First-principles data

compound	symmetry	functional	result
barium magnesium manganese oxide (BaMg4Mn6O15)	Im-3m	r²SCAN+U	magnetic moment at the Mn site 3.22 μ_B
pyrochlore Pt2In2O7	-	DFT-r2SCAN	ΔE(VB1–VB2) 0.00 eV
La3SiN4F	Pnma	DFT-r2SCAN	Pugh's ductility index (B/G) 2.08; longitudinal elastic wave velocity (v_l) 5.86 km/s; v_t 3.17 km/s; mean sound speed 3.54 km/s; T_D 430 K; minimum lattice thermal conductivity 1.1 W/mK
Sr2ZnSbAs	P2_1/m	r²SCAN+rVV10	average QTAIM atomic volume of Sr 21.4 Å³; average QTAIM atomic volume of Zn 21.4 Å³; average QTAIM atomic volume of Sb 50.7 Å³; average QTAIM atomic volume of As 38.4 Å³
scandium manganese rhodium boride (Sc2MnRh5B2)	P4/mbm	DFT-r2SCAN	Sc 3d orbital occupancy per atom 1.7; occupied Sc 3d band center relative to the Fermi level -2.71 eV; Mn 3d orbital occupancy per atom 5.5; occupied Mn 3d band center relative to the Fermi level -2.68 eV; Rh 4d orbital occupancy per atom 8.3; occupied Rh 4d band center relative to the Fermi level -3.08 eV
Na2BaSi4	Ima2	DFT-r2SCAN	linear pressure coefficient of E_g -68.5 meV/GPa; calculated band-gap deformation potential dE_g/d ln V 1.96 eV; calculated hydrostatic deformation potential of the lowest direct gap (dE/d ln V) 1.66 eV; bulk modulus 28.6 GPa
Pr3MnBi5 intermetallic	P6_3/mcm	r²SCAN+rVV10	color coordinate L* 78; CIE 1976 a* coordinate -1; yellowness (b*) 2; chroma C* 2
La2Fe3IrGe4	P-4m2	DFT-r2SCAN	shortest Fe–Ge bond length 2.45 Å; shortest Ir–Ge bond length 2.47 Å; shortest La–Ge bond length 3.24 Å